Simulation summary

Formula; Symmetry; Case; Functional; Remark; Result; expt.
LiSbO2; Pmma; +1% biaxial strain in the (001) plane; DFT-LDA; doubtful: it relaxed to a cell whose proportions differ from the given one's by over 8%; atomic volume 12.8 Å³/atom; -
HfZr; P-6m2; -4.5% biaxial strain in the (0001) plane, other dimensions held; r²SCAN; -; lowest q = 0 optical phonon frequency ν_opt (minus sign if imaginary) 83.33 cm-1; -
Na2ClBr; R-3m; +1% biaxial strain in the (10-10) plane; GGA-PBE; -; "unit-cell parameter c 20.50 Å; calculated density 2.635 g/cm^3; nearest-neighbor distance averaged over all atoms 2.901 Å; smallest first-neighbour distance of bromine 2.981 Å; largest Br–ligand distance in the first coordination shell 2.995 Å; ε⊥ (normal to the (10-10) plane) -0.728 %"; -
Lu2V3Cu9P7; Pm; -; GGA-PBE; -; "length of lattice vector a 9.486 Å; b lattice parameter 3.671 Å; unit-cell parameter c 9.491 Å; ∠(a, c) of the conventional cell 120.0 degrees"; -
MgCuO3; R-3; -; GGA-PBE; -; "c44 60.99 GPa; highest spin moment of any atom 0.424 μ_B; Poisson's ratio (Hill) 0.310; longitudinal acoustic velocity (polycrystalline average) 7.163 km/s; transverse elastic wave velocity in the polycrystal 3.755 km/s; Debye temperature derived from elastic moduli 578.1 K"; -
rhombohedral Li2NbOsS6; R-3; at p = 8 GPa; GGA-PBEsol; -; dilatation ΔV/V -9.381 %; -
rhombohedral BiFeO3; R3c; -; GGA-PBEsol; -; magnetic moment per atom 0.00 μB/atom; BiFeO3 (perovskite): saturation moment per atom 0.01 μB (in a saturating field, 5 K, weak ferromagnetism of canted antiferromagnet, epitaxial film, SQUID magnetometry)
rhombohedral silver bismuth selenide; -; -; GGA-PBEsol; -; lowest q = 0 optical phonon frequency ν_opt (minus sign if imaginary) 69.35 cm-1; -
AgAl3; P4/mmm; -2% biaxial strain in the (001) plane; GGA-PBE; -; "length of lattice vector a 2.831 Å; unit-cell parameter c 8.109 Å; calculated density 4.825 g/cm^3; nearest-neighbor distance averaged over all atoms 2.831 Å; smallest first-neighbour distance of aluminum 2.831 Å; largest Al–ligand distance in the first coordination shell 2.858 Å"; -
orthorhombic Fe2CoPd; Pmmm; -; GGA-PBE; -; calculated energy band gap 0.00 eV; -
RuPdNiSi6; I4mm; -; SevenNet-0 (machine-learned potential); -; formation enthalpy -0.39 eV/atom; -
tetragonal PbSn4Se5; I4/mmm; -; GGA-PBE; -; atomic volume 28.5 Å³/atom; -